Calculated properties

Crystal	Symmetry	Case	Theory	Greatest distance moved by any host atom [Å]
TiSnSe4	P3m1	neutral Sn interstitial, 24-atom cell	PBE+D3(BJ)	0.270
Ga5BAs6	Pmm2	neutral As vacancy (site 1 of 4), 24-atom cell	DFT (PBEsol)	0.686
1T'-TaTe2	C2/m, no. 12	neutral interstitial O atom, 27-atom cell	PBE+D3(BJ)	0.594
hexagonal InGaSSe	P-6m2, no. 187	neutral Ga interstitial, 32-atom cell	PBE+D3(BJ)	0.179